Computed values

RPBE//rev-vdW-DF2 predicts that AlH2(N(CH3)3) on the (110) surface of tungsten (remark: the same calculation in rev-vdW-DF2 missed its lab check; some starts fell apart, so it may be short-lived) has a formation energy w.r.t. Al(s) + CH4(g) + NH3(g) + H2(g) of 0.92 eV.
rev-vdW-DF2 predicts that an ordered monolayer of the thiol C18H38S (R-SH → RS* + ½ H2, R = octadecyl) on bare (111)-oriented gold surface (3.92 molecules per nm², 2 per cell) (remark: this kind of calculation missed its lab check; without the metal adatoms that real thiolates bind; without the herringbone reconstruction) has a monolayer thickness d between the uppermost atoms of the uncoated substrate and of the molecules, neglecting H of 17.5 angstrom.
DFT-HSE06 gives a boron substitutional on aluminum neighboring a lithium substitutional on aluminum in w-AlN (in its lowest form at each charge) (remark: not checked against measurements) a ΔE^f (q = -2, EF = Ev, hydrostatic, ΔV/V0 = -1.5%) of -133 meV, a ΔE^f (q = -2, EF = Ev, hydrostatic, ΔV/V0 = +1.5%) of 116 meV, a change in defect formation energy at -2% biaxial strain in the (001) plane for charge state -2, with the Fermi level at the VBM of 141 meV, a change in defect formation energy at +2% biaxial strain in the (001) plane for charge state -2, with the Fermi level at the VBM of -278 meV, a formation enthalpy change of the defect in charge state -2 with uniaxial loading along [100] to -1% strain, preferred orientation, Fermi energy at the valence-band edge of 23 meV and a formation enthalpy change of the defect in charge state -2 with uniaxial loading along [100] to +1% strain, preferred orientation, Fermi energy at the valence-band edge of -73 meV.
ωB97M-V//r2SCAN+rVV10 gives BuSH adsorbed on bare Si(100), with buckled dimers (p(2×2)) (coverage 0.85 per nm², intact) (remark: the same calculation in r2SCAN+rVV10 missed its lab check) an adsorption energy, defined as E(adsorbate/surface) − E(surface) − E(free adsorbate) of -1.62 eV.